| Compound | Space group | System | Theory | Remark | Result |
|---|---|---|---|---|---|
| gallium nitride | - | Mn on the Ga site neighboring the Li interstitial, charge 0, spin 5/2, about Cs symmetry, nucleus: N with 1 Li at 1.94 Å, 3 Ga at 1.94 to 1.95 Å and 1 Mn at 2.15 Å, 2.15 Å from the atom with the most spin | r2SCAN on HSE06 geometries | - | quadrupole coupling eQVzz/h of ¹⁴N -1.30 MHz; net spin on the atom (in its Voronoi cell) 0.069 electrons |
| conversion of [SiO2(OH)2]²⁻ and C6H6O3 to [SiO2(C6H5O3)(OH)]²⁻ and H2O in the aqueous phase | - | ligand, in any protonation state: maltolate | ωB97M-V/SMD//B3LYP-D4 with 12 explicit outer waters plus a DLPNO-CCSD(T) correction found without them | not checked against measurements, and ωB97M-V/SMD's mean absolute error on binding constants is 2.5 log units; a structure keeps a stray imaginary mode | log10 of the equilibrium constant at 25 °C 1.2 |
| Mg_6 on clean Ge(100)-p(2×2) with buckled dimers | - | adsorbed without reacting with the surface | rev-vdW-DF2 | the same calculation in r2SCAN+rVV10 missed its lab check; an atom lies within the surface; may include a change of the surface itself; a larger cell may hold a lower, longer shape; rests on an intact structure that is metastable against reacting with the surface; the flat form isn't level | energy of the heaped or upright form less the flat-lying form 0.58 eV |
| pristine Rh(111) | - | Br atom (bonded to Ti, and to 3 Rh of the surface) of intact adsorbed TiBr4, adsorbed at a surface density of 1.01 × 10¹⁴ per cm² | RPBE ΔSCF on r2SCAN+rVV10 geometries | its lab check passed, but had no case like this; partly dissociated, with a bond stretched by over 18% | core-level Br 3d5/2 binding energy (from the Fermi level, calibrated to one measured line) 69.04 eV |
| zinc-blende AlAs | F-43m | Be on Al's site next to interstitial H, charge 0, C3v symmetry, local vibrational mode: the 2nd highest of 5, 2-fold degenerate | RPBE at r2SCAN's lattice | - | harmonic wavenumber (64-site cell, one k-point) 563 cm-1 |
| ordered Mg0.75Cd0.25Te | P-43m, cubic | Mo on the Mg site, alloy with an ordered atomic arrangement | DD-RSH-CAM | - | distance from the Mo atom to its nearest neighbour, Te (charge +2) 2.62 Å; displacement of the Mo atom from the lattice site (charge +2) 0.01 Å; distance from the Mo atom to its nearest neighbour, Te (charge +1) 2.71 Å; displacement of the Mo atom from the lattice site (charge +1) 0.13 Å; distance from the Mo atom to its nearest neighbour, Te (charge 0) 2.80 Å; displacement of the Mo atom from the lattice site (charge 0) 0.08 Å |
| outward hopping of S at the Si termination of NbSi2(10-12) | - | 1.0 sulfur atoms per square nanometer, reaching the best surface site from the best buried site no deeper than 2.15 Å | RPBE + harmonic transition-state theory on rescaled rev-vdW-DF2 geometries and vibrations | not checked against measurements; a host atom moved far off its site; metastable, as a structure with a displaced host atom lies over 1 eV lower; a lower route may have been missed; rough, as the saddle is mainly a motion of other atoms; the saddle leads to a state with a displaced host atom | log10 of the rate constant in s⁻¹ (200 °C) 10.6; log10 of the rate constant in s⁻¹ (300 °C) 11.0; log10 of the rate constant in s⁻¹ (400 °C) 11.3 |
| reaction Hf(N(CH3)2)2(NH2)(Cp)* → Hf(HN(CH3)2)(N(CH3)2)Cp(NH)* on Hf/N-terminated HfN(100) | - | - | optB88-vdW//rev-vdW-DF2 | this method puts whole depositions too far uphill | reaction energy (each species adsorbed separately) 0.95 eV |
| dititanium nitride | P42/mnm, tetragonal | K diffusing by the vacancy mechanism, substituting for Ti, as a complex with a vacant Ti site | r²SCAN | not checked against measurements; activation energies built on it missed their lab check | migration barrier (along [001]) 3.04 eV; upper bound on the migration barrier (in all three dimensions) 3.61 eV; top of the highest hop in which the guest moves (above the lowest guest-vacancy pair) 3.04 eV |
| dissociation of adsorbed SiH2F2 into adsorbed SiHF2 and H on Ir(100) | - | - | harmonic transition-state theory on optB88-vdW//rev-vdW-DF2 | the same calculation in rev-vdW-DF2 missed its lab check on barriers; it probably has a faster way to split; no saddle, as the path falls straight to the products; a reactant or product has no intact minimum | log10 of the backward rate constant in s⁻¹ (300 °C, per site at unit coverages) -1.4 |
| gaseous SiCl2(PMe3) | - | name: dichloro(trimethylphosphine)silicon | B2GP-PLYP-D3(BJ)//ωB97X-D3(BJ) | not checked against measurements | adiabatic electron affinity (the anion is in loosely held pieces) 0.30 eV; anion vertical detachment energy (the anion is in loosely held pieces) 1.65 eV |
| Zn_3 cluster adsorbed on Ag(111) | - | most favorable lying-down configuration | r2SCAN+rVV10 | - | shortest Zn-Zn distance within the cluster 2.60 Å; shortest distance to a surface Ag atom 2.66 Å; net Bader charge on the cluster 0.40 e; net Hirshfeld spin moment on the cluster 0.0 μB; adhesion energy against the free cluster frozen in this shape (positive if bound) 3.40 eV |